Computed values

We ran rev-vdW-DF2 on the reaction Cu(Me-amd)* → Cu* + Me-amd* on Al-terminated θ-CuAl2(001) (Me-amd: N,N'-dimethylacetamidinate) (remark: the saddle has no imaginary mode on a rigid slab) and found that its copper-nitrogen distance in the activated complex (bond being broken) is 2.89 Å, its net Bader charge of the adsorbate at the transition state is -1.69 e and its zero-point energy correction to the forward activation energy is -0.01 eV.